Simulation summary

At the r2SCAN level, LiLu(CN2)2 [C2/m, no. 12] shows a static dielectric constant of 13.7.
According to r2SCAN, olivine Lu2ZnS4 has a V/N of 22.7 A^3/atom.
According to G0W0 from r²SCAN, ScOCl (scandium oxide chloride) [Pmmn, no. 59] has a computed difference between the direct and fundamental G0W0 band gaps without excitonic effects of 0.00 eV.
According to r2SCAN, RbBF4 (rubidium fluoroborate) [I-42m, no. 121] has a high-frequency dielectric constant ε_∞ of 1.73.
At the r2SCAN level, NbZn2Ga [P42/mmc] shows a V/N of 14.9 A^3/atom.
At the r2SCAN level, KCl (muriate of potash) [P6_3/mmc, no. 194] shows a total magnetic moment per atom of 0.00 μB per atom.
At the HSE06 level, Cs2ZnSiTe4 [Imm2, no. 44] shows a computed E_g of 1.78 eV.
At the HSE06 level, Ba2HfTiO6 [Fm-3m] shows a V/N of 13.5 A^3/atom.